DFT results

VNbS4, sheet, +2% uniaxial strain along a shortest lattice vector, other dimensions held by DFT-LDA => magnetization M 0.0 μ_B/atom
Mo$_2$VLiO$_8$ (space group C2/c, #15) by PBE+U => magnetization M 0.2 μ_B/atom
spinel iron indium sulfide, [001] axis strained uniaxially by +3.6% by r2SCAN meta-GGA => magnetization M 0.6 μ_B/atom
IrCoMo$_6$ (space group Pm$\bar{3}$, #200) by r2SCAN meta-GGA => magnetization M 0.4 μ_B/atom
Mn$_3$RuSe$_8$ (space group R$\bar{3}$, #148) by DFT (PBEsol) => magnetization M 0.3 μ_B/atom
Cu$_2$Sn$_3$CdO$_6$ (space group P4mm, #99) by PBE+D3 => magnetization M 0.0 μ_B/atom
MoTiBa$_2$S$_6$ (space group P$\bar{3}$m1, #164) by r2SCAN meta-GGA => magnetization M 0.1 μ_B/atom
InPt$_4$Gd (space group F$\bar{4}$3m, #216), biaxial ε$_∥$ = +0.75%, (001) plane by DFT (PBEsol) => magnetization M 1.2 μ_B/atom
spinel cadmium chromium selenide (space group Fd$\bar{3}$m, #227), [111] axis strained uniaxially by -2% by WC => magnetization M 0.9 μ_B/atom; vs measured: CdCr2Se4 (spinel, Fd-3m): saturation moment per atom 0.849 μB (single crystal, 4.2 K, flux grown)
MoK$_2$Cl$_3$Br$_3$ (space group R3m, #160) by DFT-LDA => magnetization M 0.2 μ_B/atom
PbZnEr (space group F$\bar{4}$3m, #216), biaxial ε$_∥$ = +3%, (001) plane by DFT (PBEsol) (remark: not the ground state) => magnetization M 0.8 μ_B/atom
VZrP$_2$Cl$_2$, freestanding sheet by AM05 => magnetization M 0.2 μ_B/atom
NiCoFe$_2$ (space group P2/m, #10) by r2SCAN meta-GGA => magnetization M 2.0 μ_B/atom
MnFeGe (space group P63/mmc) by DFT (PBEsol) => magnetization M 0.9 μ_B/atom
Al$_2$LaPrSi$_2$ (space group Imm2, #44) by LDA (VWN) => magnetization M 0.4 μ_B/atom
Zn$_2$V$_3$C (space group P4$_1$32, #213) by DFT (PBE) => magnetization M 0.0 μ_B/atom